According to HSE06 on r²SCAN+rVV10 geometries, t-phase Hf0.5Zr0.5O2 (space group P42/nmc) with 9.38 cation% Ga and 9.38 cation% V (fully relaxed, single Hf13Zr13Ga3V3O64 SQS) (remark: not checked against measurements; the tetragonal cell is distorted, and is tetragonal only on average) has a highest filled level relative to the polar Pca21 phase's (aligned at the anions) of -0.05 eV and a lowest empty level relative to the polar Pca21 phase's (aligned at the anions) of 0.40 eV.

According to rev-vdW-DF2, the reaction Rh(EtCp)(chd)* → Rh(cyclo[CH2CHCHCHCHCH])(EtCp)* + H* on Rh(111) precovered with 10.2 H per nm² (1.57 nm² cell, chd: 1,3-cyclohexadiene) (remark: this method missed its lab check on clean surfaces' barriers) has an activation barrier from the adsorbed reactant of 0.70 eV and an energy of the transition state less that on the clean surface, both relative to the gas of 0.16 eV.

According to rev-vdW-DF2, the reaction SiH2Cl2* → SiH2Cl* + Cl* on Si-terminated PtSi(011) (axes b < a < c) precovered with 17.7 Pt per nm² (1.58 nm² cell) (remark: this method missed its lab check on clean surfaces' barriers; an adsorbed state may be short-lived; the path may rise further; only an estimate, as no saddle converged; further bonds break past the saddle) has a reverse activation barrier from the separately adsorbed products of 0.87 eV.

According to rev-vdW-DF2//r²SCAN+rVV10, the reaction Sc(PEt3)* + 3 F* → Sc vacancy + ScF3(PEt3)(g) at a top Sc atom (originally bonded to 5 F) on ScF3(100), fivefold site (A = 1.62 nm² per surface cell) (remark: not checked against measurements; includes a rearrangement of the surface; the vacancy's form may be peculiar to r2SCAN+rVV10) has a desorption energy of the etch product of 5.22 eV.

At the r²SCAN level, an O vacancy holding one H in amorphous In-Hf oxide (In:Hf = 5:1) (charge: 0, H–In bonds: 1.88 Å and 1.98 Å, nearest O to H: 2.45 Å) (remark: a learned potential made the glass) shows a Bader charge of H of -0.48 e.

At the r²SCAN on r²SCAN+rVV10 geometries level, γ-InSe (R3m) with 3.12 at.% of the Se sublattice occupied by Br (5.3×10^20 cm^-3) (bulk layered solid, neutral supercell doping, In-bonded site (3 neighbors) in the +z half of its layer, frozen undoped r2SCAN+rVV10 lattice, site point group 3m, scalar-relativistic (no SOC)) (remark: the same calculation in HSE06 missed its lab check; another form is close in energy, and other methods may prefer it) shows a theoretical change in the band gap (undoped host with as many electrons in jellium) of -0.005 eV.

At the r²SCAN level, a free-standing [001] nanowire (d = 0.95 nm) of orthorhombic titanium disilicide [Cmcm] (18 atoms per unit cell, composition Ti6Si12, T = 300 K, transport along the wire axis) (remark: not checked against measurements; magnetic here, unlike the bulk, perhaps spuriously; its moments gain little, and may vanish with more k-points) shows a ballistic conductance (Fermi level shifted by -0.2 eV) of 5.36 G₀, a ballistic conductance (Fermi level shifted by -0.1 eV) of 4.37 G₀, a ballistic conductance (Fermi level shifted by +0.1 eV) of 2.29 G₀ and a ballistic conductance (Fermi level shifted by +0.2 eV) of 3.75 G₀.

At the harmonic transition-state theory on optB88-vdW//rev-vdW-DF2 level, the elementary step SiH2I2* → SiHI2* + H* on the Si termination of NbSi2(10-12) at 9.1 nm⁻² Cl precoverage (lateral cell area: 1.53 nm²) (remark: the same calculation in rev-vdW-DF2 missed its lab check on clean surfaces' barriers; the surface itself rearranges; the layer rearranges into a lower form than its reference; it may split as it lands; the layer has a lower arrangement that the search missed; counts from the reactant's rearranged layer; the top may be too high, as its layer is in a higher form than the reactant's; the search may have missed a lower arrangement of the layer; may include a further rebuilding of the surface) shows a log10 of the forward rate constant in s⁻¹ (200 °C) of -5.7, a log10 of the forward rate constant in s⁻¹ (300 °C) of -2.4 and a log10 of the forward rate constant in s⁻¹ (400 °C) of 0.0.

According to HSE, Ir on the As site in monoclinic diarsenic triselenide (4e Wyckoff site, 3 Se neighbours, mean distance 2.43 Å) has a distance from the Ir atom to its nearest neighbour, Se (charge +2) of 2.43 Å, a displacement of the Ir atom from the lattice site (charge +2) of 0.91 Å, a distance from the Ir atom to its nearest neighbour, Se (charge +1) of 2.40 Å, a displacement of the Ir atom from the lattice site (charge +1) of 0.81 Å, a distance from the Ir atom to its nearest neighbour, Se (charge 0) of 2.43 Å and a displacement of the Ir atom from the lattice site (charge 0) of 0.72 Å.

According to r²SCAN+rVV10, the reaction O-Mg(C5H5)* + O3 → O-Mg(C5H5O3)* (oxidant's insertion; following O-H* + MgCp2 → O-Mg(C5H5)* + CpH; the grafted Mg is bonded to one O and one OH of the surface) on low-cristobalite SiO2(101) with 4.9 single silanol groups per square nanometre (lateral cell area of 1.63 nm²) (remark: not checked against measurements; other bonds change too) has a reaction energy (from the separated reactants to the product) of -3.24 eV.

At the HISS level, a regular Hf-O bond near the interface of amorphous HfO2 on monolayer MoS2 (2.1 Å into the amorphous HfO2 from interface 1, total charge 0, reaction: Hf-O + HF → Hf-F + H-O) (remark: one path at one site in one model; the start was held apart, and is no minimum; not checked against measurements) shows an energy of the initial state relative to the neutral site alone and HF in the gas of 0.49 eV.

According to HSE, C on the N site paired with Si on the N site in β-trisilicon tetranitride (most stable geometry for each charge state) (remark: not checked against measurements) has a lowest principal value of the elastic dipole (positive if it expands the crystal) (charge 0) of 8.3 eV, a middle principal value of the elastic dipole (positive if it expands the crystal) (charge 0) of 38.9 eV and a highest principal value of the elastic dipole (positive if it expands the crystal) (charge 0) of 38.9 eV.

According to LDA, a 2D SnSiSSe sheet with the SnS prototype structure, Si and S on the upper face and Sn and Se on the lower face (geometry optimization started from a polar phase) (remark: not checked against measurements; another form is lower than the polar one) has a valence band maximum relative to the vacuum above of -5.438 eV and a conduction band minimum relative to the vacuum above of -4.892 eV.

According to HSE06+D3(BJ)//r²SCAN+rVV10, a single Ti adatom on 4H-SiC(0001), with one H on each top Si atom (including any reaction with the surface) (remark: the same calculation in r2SCAN+rVV10 missed its lab check; it reacts with the surface, and a lower structure may well be missing) has a binding energy against the free atom (positive if bound) of 2.21 eV.

According to PW6B95-D3(BJ)//ωB97X-D3(BJ), the reactant complex of the gas-phase protolysis Ru(Me-amd)2(CO)2 + CH3OH → Ru(Me-amd)(CH3O)(CO)2 + HMe-amd (singlet; HMe-amd: N,N'-dimethylacetamidine, Me-amd: N,N'-dimethylacetamidinate) (remark: not checked against measurements) has an enthalpy at 298 K relative to the separated reactants of -23.9 kJ/mol.

According to GGA-PBEsol, Pb substituting for Al at the Σ7 (321)[-111] symmetric tilt grain boundary in fcc Al (one Pb atom per 0.30 nm² of boundary, pulled along its normal at 0 K with the lateral lattice held, 52-site bicrystal 4.9 Å across at its narrowest with boundaries 14 Å apart, strain counted from the clean bicrystal's length, tension positive) has a normal stress (at 0% strain) of -2.0 GPa, a normal stress (at 3% strain) of 1.4 GPa, a normal stress (at 6% strain) of 3.0 GPa, a normal stress (at 9% strain) of 4.4 GPa, a normal stress (at 12% strain) of 5.4 GPa and a normal stress (at 15% strain) of 6.7 GPa.

At the r²SCAN level, a Ga atom (bonded to 5 O at 1.85 to 2.18 Å) in amorphous In-Ga-O with In:Ga = 2:1 (pristine structure from quench run 5) (remark: such values missed their lab check; a learned potential made the glass) shows a quadrupole coupling C_Q of ⁷¹Ga of 19.6 MHz and a field-gradient asymmetry η of 0.13.

According to HSE06-D3(BJ)//r²SCAN+rVV10, the reaction Fe(CH3)2* + F* + Al(CH3)3(g) → Fe(CH3)3* + AlF(CH3)2(g) at a top Fe atom (originally bonded to 5 F) on FeF3(01-12), fivefold site (A = 1.33 nm² per surface cell) (remark: not checked against measurements; a state may be metastable; its electronic state is in doubt) has a reaction energy of the ligand's uptake of 0.08 eV.

At the PBEsol ΔSCF on HSE06 geometries level, an O atom (bonded to 3 Al at 1.77 to 1.86 Å; 3.1 Å from the defect's centre; 3.0 Å into the amorphous Al2O3 from the interface at the Si face (0001) of 4H-SiC) at an O vacancy (charge +2; 2.9 Å into the amorphous Al2O3 from the interface at the Si face (0001) of 4H-SiC) in a stack of Al2O3 on a 4H-SiC(0001) substrate (remark: atoms' shifts narrowly missed their lab check; one small model of the interface; includes a wider rearrangement of the stack; atoms move off their sites) shows a core-level O 1s binding-energy shift (relative to the mean line inside the amorphous Al2O3 without the defect) of 0.60 eV, an initial-state part of the O 1s shift (relative to the mean line inside the amorphous Al2O3 without the defect) of 0.73 eV and a final-state (screening) part of the O 1s shift (relative to the mean line inside the amorphous Al2O3 without the defect) of -0.13 eV.

At the r²SCAN ΔSCF level, N on the O site paired with Si on the La site in hexagonal lanthanum sesquioxide (charge 0, on the O site with 4 La at 2.37 to 2.45 Å, atom: O with 1 Si at 1.68 Å and 3 La at 2.64 to 2.73 Å, 1.7 Å from the defect) (remark: such values missed their lab check) shows a core-level O 1s binding-energy shift (relative to the same site in the perfect crystal) of 0.81 eV, a core-level O 1s binding-energy shift (relative to the mean over O's sites in the perfect crystal) of 0.95 eV, an initial-state part of the O 1s shift (relative to the same site in the perfect crystal) of 0.34 eV and a final-state (screening) part of the O 1s shift (relative to the same site in the perfect crystal) of 0.47 eV.

At the DD-PBE0 on HSE06 geometries level, Si on the Hf site paired with Ti on the Hf site in orthorhombic hafnium(IV) oxide [Pca21] (charge +1, spin 1/2, about C1 symmetry, nucleus: O with 1 Si at 1.86 Å and 2 Hf at 2.08 to 2.21 Å, 2.27 Å from the atom with the most spin) (remark: a lower, rearranged state exists; the electron may be partly the host's own) shows an isotropic ¹⁷O hyperfine coupling a of -40.2 MHz, an axial ¹⁷O hyperfine coupling b (A∥ = a + 2b) of -37.5 MHz, a quadrupole coupling eQVzz/h of ¹⁷O of -2.86 MHz and a net spin on the atom (in its Voronoi cell) of 0.222 electrons.

According to LC-ωPBE-D3(BJ)/SMD//B3LYP-D4, the wet-etch step in which aqueous OH⁻ breaks the Si-Ge bond of the SiGe cluster model SiF3-Ge(GeH3)3 (3 additional explicit H₂O, etchant at 1 mol L⁻¹, associative reaction path) (remark: this method missed its lab check; no saddle was found, so a constrained structure stands in for it) has a Gibbs energy of the first transition state relative to the separated reactants (Si-O forms and H transfer, 25 °C) of 40.8 kJ/mol.

According to PBEsol on r²SCAN geometries, In on the W site in hexagonal tungsten monocarbide [P-6m2] (rich limits from the elemental reference phases or the onset of spontaneous vacancy formation, neglecting secondary compound phases) (remark: not checked against measurements) has a solution energy (W-rich, In from bulk In) of 5.95 eV and a solution energy (C-rich, In from bulk In) of 5.46 eV.

According to RPBE//rev-vdW-DF2, the reaction Cu(hfac)2* → Cu(hfac)* + hfac* on Al/Cu-terminated θ-CuAl2(101) (hfac: hexafluoroacetylacetonate) (remark: the program warned about an electronic state; it probably has a faster way to split; no saddle was found on the path; further bonds break past the saddle) has an energy of the proposed path's top relative to the gas-phase reactant of -1.40 eV.

At the harmonic transition-state theory on rev-vdW-DF2 level, the Si3H8* → SiH3SiH2* + SiH3* step on Si-terminated NiSi2(111) already holding 7.8 CO* per nm² (lateral cell area: 1.15 nm²) (remark: this method missed its lab check on clean surfaces' barriers; the layer has a lower arrangement that the search missed; counts from the reactant's rearranged layer; the top may be too high, as its layer is in a higher form than the reactant's; the layer is metastable; only an estimate, as no saddle converged) shows a log10 of the reaction probability per collision from the gas (300 °C, if the layer doesn't block it) of -13.7.

According to r²SCAN, h-BN-like AlN with 4.17% Nd substitution on the cation sublattice, layers constrained to be planar (fully relaxed, single Al46Nd2N48 SQS) (remark: not checked against measurements) has an energy relative to the wurtzite phase of 262.1 meV per formula unit.

According to PBE0-D3(BJ)/SMD//B3LYP-D4, the reaction of H3O⁺(aq) with the HfO2 model cluster HfF3-OHf(OH)3 that hydrolyzes the Hf–O bond (explicit solvation by 3 extra waters, 1 molar etchant, hydrolytic mechanism) (remark: this method missed its lab check; the metal has fewer neighbors than in many solids, so may react far more easily than its film; the metal may hold too few waters; ωB97M-V's barriers on metals are below measured ones; forms with a further bridge, which can be much lower, were left out) has a Gibbs energy barrier at 25 °C (largest rise from the reactants or any minimum reached first) of 64.8 kJ/mol and a log10 of the Eyring rate per bond in s⁻¹ (25 °C, 1 mol/L of etchant) of 1.4.

According to LAK ΔSCF on r²SCAN geometries, a Ga atom (with a share of the trapped electrons; neighbours O at 1.87, 1.89 and 1.90 Å; nearest metal Ga at 2.63 Å; 1.45 Å from the defect) at an O vacancy (charge 0; the missing O was bonded to 3 Ga; nearest metals Ga at 1.4 Å, Ga at 1.6 Å, Ga at 2.0 Å, Zn at 3.4 Å and Ga at 3.5 Å) in amorphous Ga-Zn-O with Ga:Zn = 2:1 (remark: not checked against measurements; a learned potential made the glass) has a core-level Ga 2p binding-energy shift (relative to its element's mean in the defect-free film) of -0.45 eV.

At the HSE level, B on the N site in cubic boron nitride [F-43m] (total magnetic moment 0 μB for q = +4 and 1 μB for q = +3) (remark: one charge is never the lowest (negative U); an unsure charge correction; such energies were too low in their lab check) shows a vertical emission energy if radiative (electron capture at charge +4) of 3.33 eV and a vertical photoionization energy (hole release from charge +4) of 2.46 eV.

At the GGA-PBEsol level, iron cluster (n = 3) on a bare RuO2(110) substrate (prior to any reaction with the substrate) (remark: the same calculation in r2SCAN+rVV10 missed its lab check; rests on an intact structure that is metastable against reacting with the surface; the slab's magnetism may be an artefact) shows an energy of the heaped or upright form less the flat-lying form of 1.72 eV.

At the r²SCAN level, vacancy-compensated Sc-doped Pca2₁ Hf0.5Zr0.5O2, Sc on 12.5% of cation sites and vacancies on 3.12% of O sites (film orientation (001), biaxial strain 0%, one Hf14Zr14Sc4O62 SQS, switching path: uniform, polar ↔ spacer layer swap) (remark: not checked against measurements) shows a switching barrier of 38.1 meV per formula unit, an energy of the reversed state relative to the start, with the dopants left in place of 26.6 meV per formula unit and a spontaneous polarization (half the charge switched along c) of 39.5 μC/cm².

At the PBEsol + Landauer transport level, Co in the Σ = 5 (310) symmetric tilt boundary of fcc Ir, tilt axis [001] (substitutional at Ir site, 1.07 solute atoms/nm²) (remark: the same calculation in r2SCAN missed its lab check on pure metals' clean boundaries; the solute hardly binds there; the solute's site lies off the boundary plane; what a magnetic solute adds depends strongly on the functional; the functionals differ on the solute's moment; may not be converged) shows a specific resistance added to the clean boundary's of 0.004 fΩ m², a specific resistance of 0.788 fΩ m², a mean electron reflection probability of 61.9 % and a Landauer conductance per area of 0.7848 ×10¹⁵ S/m².